Calculated properties

Calculations on C2/m Ca3V2O8(11-2) on I41/amd HfSiO4(101) with r2SCAN+rVV10 with HSE06 band edges yield a VBO (Ca₃V₂O₈ relative to HfSiO₄) of 0.455 eV and a CBO (Ca₃V₂O₈ relative to HfSiO₄) of -1.83 eV.
With r2SCAN+rVV10 with HSE06 band edges, we obtain for the cubic carbon(100)/orthorhombic strontium carbonate (101) interface a VBO (C relative to SrCO₃) of 0.219 eV and a CBO (C relative to SrCO₃) of -0.878 eV.
Calculations on the trigonal Cs₂PtC₂(101̄0)/cubic germanium(110) interface with r2SCAN+rVV10 with HSE06 band edges yield a VBO (Cs₂PtC₂ relative to Ge) of 0.124 eV and a CBO (Cs₂PtC₂ relative to Ge) of 0.968 eV.
With r2SCAN+rVV10 with HSE06 band edges, we obtain for the orthorhombic dicalcium silicide (100)/hexagonal molybdenum diselenide (0001) interface a VBO (Ca₂Si relative to MoSe₂) of 1.17 eV and a CBO (Ca₂Si relative to MoSe₂) of 0.448 eV.
Calculations on the monoclinic HgCdO₂(100)/orthorhombic ScAlN₂(010) [wurtzite (10-10)] interface with r2SCAN+rVV10 with HSE06 band edges yield a VBO (HgCdO₂ relative to ScAlN₂) of -1.08 eV and a CBO (HgCdO₂ relative to ScAlN₂) of -3.44 eV.
Calculations on the orthorhombic silver metasilicate (010)/rutile cobalt(II) fluoride (100) interface with r2SCAN+rVV10 with HSE06 band edges yield a VBO (Ag₂SiO₃ relative to CoF₂) of 0.794 eV and a CBO (Ag₂SiO₃ relative to CoF₂) of -2.15 eV.
Calculations on the cubic SiGe(110)/tetragonal copper aluminum disulfide (101) interface with r2SCAN+rVV10 with HSE06 band edges yield a VBO (SiGe relative to CuAlS₂) of 1.23 eV and a CBO (SiGe relative to CuAlS₂) of -0.899 eV.
Calculations on the tetragonal bismuth oxyfluoride (001)/cubic gallium phosphide (110) interface with r2SCAN+rVV10 with HSE06 band edges yield a VBO (BiOF relative to GaP) of -3.02 eV and a CBO (BiOF relative to GaP) of -1.03 eV.
With r2SCAN+rVV10 with HSE06 band edges, we obtain for the cubic calcium selenide (100)/hexagonal sodium phosphide (0001) interface a VBO (CaSe relative to Na₃P) of -0.982 eV and a CBO (CaSe relative to Na₃P) of 0.706 eV.
With r2SCAN+rVV10 with HSE06 band edges, we obtain for P-3m1 SnS2(0001) on Fd-3m Si(100), fit 2 a VBO (SnS₂ relative to Si) of -0.719 eV and a CBO (SnS₂ relative to Si) of 0.449 eV.
With r2SCAN+rVV10 with HSE06 band edges, we obtain for R-3m Bi2Se3(0001) on C2/m Sc2Si2O7(010) a VBO (Bi₂Se₃ relative to Sc₂Si₂O₇) of 1.38 eV and a CBO (Bi₂Se₃ relative to Sc₂Si₂O₇) of -4.79 eV.
Calculations on the hexagonal SrP(101̄0)/cubic germanium(100) interface with r2SCAN+rVV10 with HSE06 band edges yield a VBO (SrP relative to Ge) of -0.534 eV and a CBO (SrP relative to Ge) of -0.0692 eV.
Calculations on the cubic lead titanate (100)/rhombohedral thallium bismuth sulfide (011̄2) interface with r2SCAN+rVV10 with HSE06 band edges yield a VBO (PbTiO₃ relative to TlBiS₂) of -1.57 eV and a CBO (PbTiO₃ relative to TlBiS₂) of 0.742 eV.
Calculations on P63/mmc SrIn2P2(0001) on P41212 SiO2(001) with r2SCAN+rVV10 with HSE06 band edges yield a VBO (SrIn₂P₂ relative to SiO₂) of 3.88 eV and a CBO (SrIn₂P₂ relative to SiO₂) of -2.67 eV.
With r2SCAN+rVV10 with HSE06 band edges, we obtain for the orthorhombic silver metasilicate (011)/cubic ScNiBi(110) interface a VBO (Ag₂SiO₃ relative to ScNiBi) of -1.87 eV and a CBO (Ag₂SiO₃ relative to ScNiBi) of -0.0552 eV.
Calculations on the tetragonal lead titanate (100)/rhombohedral thallium antimony telluride (101̄4) interface with r2SCAN+rVV10 with HSE06 band edges yield a VBO (PbTiO₃ relative to TlSbTe₂) of -1.93 eV and a CBO (PbTiO₃ relative to TlSbTe₂) of 0.818 eV.